| Formula | Symmetry | Theory | Reflectance dip wavelength [nm] | Reflectivity at the dip wavelength [%] |
|---|---|---|---|---|
| Fe2LuSi2 | I4/mmm | r2SCAN meta-GGA | 430 | 38 |
| Cu2Zn5 | C2/c | r2SCAN meta-GGA | 620 | 43 |
| SrLaAgZn | F-43m | r2SCAN meta-GGA | 430 | 33 |
| Ca3GePt8 | R3m | r2SCAN meta-GGA | 740 | 53 |
| AgLaSn | P63mc | r2SCAN meta-GGA | 520 | 49 |
| CuPd5Sc6 | Immm | r2SCAN meta-GGA | 440 | 22 |
| La6CN3F2 | C2/m | r2SCAN meta-GGA | 480 | 12 |
| Y3Ni4In4 | Immm | r2SCAN meta-GGA | 600 | 53 |